DFT results

| crystal | system | method | remark | out-of-plane electric field in the film (negative when opposite to the polarization) [MV/cm] |
|---|---|---|---|---|
| polar Pca2_1 Hf0.5Zr0.5O2(001) slab between the (110) faces of two molybdenum electrodes shorted together | 8 cation layers thick, ordered alloy under -2% biaxial strain, bcc Mo strained to match the film, abrupt interfaces, single domain, polarization relative to cubic fluorite | TASK on r²SCAN+rVV10 geometries | not checked against measurements | 0.5 |